Computed values

compound  space group  case  theory  remark  result
monoclinic Cd₃Hg₂Se₂Te₃  Cm  (010) surface, t_film = 6.7 Å  HSEsol  -  theoretical band gap 1.80 eV
Au₄BiPd₄  -  thin (100)-oriented layer, thickness: approx. 9 Å, indexing: ordered cell  EV93  -  density of states within about 0.2 eV of the Fermi level 0.500 states/eV per atom
Mg2La3In4  C2/m  (110) surface, 9.0 Å film  r2SCAN+SOC  -  theoretical band gap 0.00 eV
orthorhombic distrontium cuprate  Immm  -  vdW-DF-C09  -  formation energy -2.44 eV/atom
Sr4Cu2Al3  C2/m  -  r2SCAN+SOC  doubtful: it includes the strain energy of another functional's geometry  formation energy -0.16 eV/atom
tetragonal AgCaGeNi  P4/nmm  (100) surface, t_film = 9.8 Å  DFT (r2SCAN)  -  density of states within about 0.2 eV of the Fermi level 0.535 states/eV per atom
Au₅Ba₂Ga  -  thin (100)-oriented layer, about 10 Å thick, orientation given in the ordered crystal's axes, with copper in place of the outermost gold  DFT-PBEsol  -  density of states within about 0.2 eV of the Fermi level 0.463 states/eV per atom
orthorhombic Br₂Cl₃Cs₂OW  Fmm2  -  DFT-PBEsol  -  formation energy -1.59 eV/atom